Simulation summary

Au$_3$Ag (Cmmm, No. 65) was studied in r2SCAN, where its DOS at E$_F$ with SOC equals 0.28 per eV per atom. Within r2SCAN, Gd2YPt2CuIn3 (Amm2) is found to have a Gd spin moment magnitude (with SOC) of 7.07 μB. Within r2SCAN+rVV10, InNa$_2$CsBr$_6$ (R3, No. 146) is found to have a DOS effective mass m$_d$* of the conduction band of 0.75 m_0, a 300 K effective density of conduction-band states N$_C$ of 1.6e+19 per cm³, a ΔE to next CB of 2.49 eV, an effective mass (holes) of 5.3 m_0, a hole density-of-states effective mass of 13 m_0 and an effective valence band density of states (300 K) of 1.2e+21 per cm³. BiSc$_6$P$_2$Se$_3$ (C2/m, No. 12) was studied in r2SCAN, where its volume per atom equals 21.0 Å³ per atom. RbSO4F (P-1) was studied in r2SCAN, where its stiffness matrix element C$_{11}$ equals 36.2 GPa, its stiffness matrix element C$_{12}$ equals 13.1 GPa, its stiffness matrix element C$_{13}$ equals 13.2 GPa, its stiffness matrix element C$_{22}$ equals 29.8 GPa, its stiffness matrix element C$_{23}$ equals 9.0 GPa and its stiffness matrix element C$_{33}$ equals 38.2 GPa. Within r2SCAN shifted to the HSE06 gap, Na$_3$TlP$_2$O$_8$ (C2/m, No. 12) is found to have a refractive index at 589 nm at 33° to the c axis of 1.71, an index of refraction along b at a wavelength of 589 nm of 1.73 and a refractive index at 589 nm for light polarized at 32° to a of 1.78. CuPdRhHf (F$\bar{4}$3m, No. 216) was studied in r2SCAN, where its bare conduction-electron plasma energy E$_p$ equals 4.28 eV, its lowest plasmon energy equals 12.85 eV, its −ε$_1$/ε$_2$ at 633 nm equals 0.10, its solar absorptivity of the opaque material equals 43 %, its fraction of daylight transmitted by a 10-nm-thick film equals 28 % and its avg. Im ε$_{inter}$ for λ from 800 to 2500 nm equals 32. NaNi(SO4)2 (P-3) was studied in r2SCAN+U, where its effective mass of electrons in the (001) plane equals 4.4 m_0 and its effective electron mass in the c direction equals 2.4 m_0.